{"compound": "NaCuAl2Te4", "space_group": "I-42m", "system": "element: Cu", "method": "r2SCAN+rVV10, harmonic", "square root of the one-axis MSD of copper atoms at 298 K from vdW-corrected r²SCAN [angstrom]": 0.153}